When RbScO2 in P63/mmc is calculated with r2SCAN, the volumetric mass density is 4.61 g/cm³, the formation energy with respect to competing phases is -27 meV atom⁻¹ and the atomization energy per atom is 5.55 eV atom⁻¹.

We ran r2SCAN on Cu2Th3P2O4 in I4/mmm, tetragonal and found that its ΔHf is -2.73 eV atom⁻¹.

We ran r²SCAN+rVV10 on vacancy-ordered double perovskite Tl2ZrCl6 in Fm-3m and found that its magnetic moment is 0.00 μ_B/atom.

When Rb2CuAlSb2 in Pmmn, orthorhombic is calculated with HSE06, the theoretical energy band gap is 0.60 eV.

We ran r2SCAN on ordered Rb0.5K0.5Br3 in P2/m, monoclinic and found that its volumetric mass density is 3.37 g/cm³, its formation energy with respect to competing phases is 8 meV atom⁻¹ and its atomization energy per atom is 2.24 eV atom⁻¹.

When Cu3Ge4Te2I7 in P3m1, trigonal is calculated with HSE06+D3, the theoretical energy band gap is 0.92 eV.

We ran r2SCAN on NaPdH3 in Pm-3m and found that its resistivity ρ at 300 K is 2.3 micro-ohm cm.

When ArZrCl3 in P63/mmc (no spin) is calculated with r²SCAN+rVV10, the volumetric mass density is 2.83 g/cm³, the atomization energy per atom is 3.69 eV atom⁻¹ and the D(EF) is 0.023 per eV per atom.

When As3P in R3m, rhombohedral is calculated with r2SCAN, the average 700–1350 nm optical absorption per particle volume for a small spherical nanoparticle in water is 3.6 μm² per μm³ and the average 400–700 nm optical absorption per particle volume for a small spherical nanoparticle in water is 7.0 μm² per μm³.

When SrCu2O4 in Ibam is calculated with PBEsol, the volumetric mass density is 4.84 g/cm³.

We ran r2SCAN on FeAsTe in P21/c and found that its theoretical energy band gap is 0.93 eV.

When zincblende Sn0.5Si0.5 is calculated with r²SCAN+rVV10, the magnetic moment is 0.00 μ_B/atom.